{"compound": "orthorhombic Zr-Au-Zn compound ZrAuZn", "space_group": "Immm", "method": "r2SCAN", "states at the Fermi level [per eV per atom]": 0.46}